Simulation summary

[r²SCAN+rVV10] Ir(111)-(2×2)-O (θ = 1/4, fcc sites), surface Ir atom (bonded to 9 Ir, and to C and Co of the adsorbate; 1.1 Å below the adsorbate-free surface's top heavy atom; one of 2 alike) beside reacted dicobalt hexacarbonyl tert-butylacetylene (split into C10H10Co2O4 (on Ir), CO (on Ir and O) and CO2 (with O from the slab, with no bond to the surface)), 0.98 nm⁻² coverage (remark: other products may be lower): shortest Ir–Ir bond = 2.73 Å, max. Ir-Ir bond distance = 2.81 Å, iridium–carbon bond distance to the adsorbate = 2.00 Å, iridium–cobalt bond distance to the adsorbate = 3.07 Å